Q: What does PBEsol give for Ge₇C (Amm2) (remark: without LO-TO splitting)?
A: The maximum zone-center phonon frequency (no LO-TO splitting) is 525 cm-1.